ordered Sb2Se1.5Te1.5 (Cm) was studied in rev-vdW-DF2, where its unit cell dimension a equals 7.262 Å, its cell length b equals 4.188 Å, its length of lattice vector c equals 19.70 Å, its crystallographic density Dx equals 6.183 g/cm^3, its ⟨dNN⟩ equals 2.939 Å and its mean separation ⟨d⟩ between selenium and its 3 closest neighbors equals 2.849 Å. Within r2SCAN meta-GGA, Mg2Pb4S5Se (Pmm2) is found to have a unit cell dimension a of 3.993 Å, a cell length b of 5.892 Å and a length of lattice vector c of 12.40 Å.